compound	space group	functional	result
trigonal TlSrPuCl6	P-31c	r2SCAN+U	absolute value of the spin moment μS at the Pu site (SOC included) 4.56 Bohr magnetons; total spin magnetization with SOC 4.86 μB per formula unit
monoclinic La4Au2In5	P2/m	r2SCAN	CIELAB lightness 80; CIELAB a* 0.00; CIELAB b* 9; chroma in the CIE L*a*b* colour space 9